{"formula": "In3AlAs2Sb2", "sg": "Cm, no. 8", "case": "Sn_Sb center (site 3 of 4), site fraction 1/8", "xc": "DFT-r2SCAN", "substitutional energy [eV]": 1.01}